[HSE06] cristobalite-like GeSe2 (I-42d), Ru-for-Ge substitution (Ru(Ge)): distance between Ru and its nearest neighbor Se in the +1 charge state = 2.29 angstrom, Ru displacement from the ideal lattice site, charge state +1 = 0.01 angstrom, distance between Ru and its nearest neighbor Se in the 0 charge state = 2.31 angstrom, Ru displacement from the ideal lattice site, charge state 0 = 0.01 angstrom, distance between Ru and its nearest neighbor Se in the -1 charge state = 2.34 angstrom, Ru displacement from the ideal lattice site, charge state -1 = 0.25 angstrom